formula  case  functional  remark  result
isolated slab with 8 metal-atom layers built from bulk P42/nmc HfO2 in the (001) orientation  planes indexed in a 3.6 Å × 3.6 Å × 5.2 Å cell, no surface passivation, after in-plane cell relaxation, using pre-relaxation areas  r2SCAN+rVV10  not checked against measurements; the film left that phase as it relaxed, and what it became depends on the search  mean cation Bader charge in cation layer 1 (counted from the surface, mean of both faces) 2.60 e; mean cation Bader charge in cation layer 2 (counted from the surface, mean of both faces) 2.64 e; mean cation Bader charge in cation layer 3 (counted from the surface, mean of both faces) 2.65 e; mean cation Bader charge in cation layer 4 (counted from the surface, mean of both faces) 2.65 e
Pbcn ZrO2 (111) slab in vacuum (3 cation layers)  indices based on a 5.0 × 5.6 × 5.2 Å unit cell, bare surfaces  r2SCAN+rVV10  not checked against measurements; the Pbcn crystal isn't quite a minimum; the film left that phase as it relaxed, and what it became depends on the search  mean cation Bader charge in cation layer 1 (counted from the surface, mean of both faces) 2.63 e; mean cation Bader charge in cation layer 2 (counted from the surface, mean of both faces) 2.68 e
a free-standing (-111) film of 2 cation layers cut from monoclinic (P21/c) Hf0.5Zr0.5O2  Hf and Zr in alternate planes, with 4 × (O replaced by 2 F) on each face per 44 Å² cell  r2SCAN+rVV10  not checked against measurements; it may have no barrier to the lower form; only metastable  mean cation Bader charge in cation layer 1 (counted from the face with the higher vacuum level) 2.74 e; mean cation Bader charge in cation layer 2 (counted from the face with the higher vacuum level) 2.74 e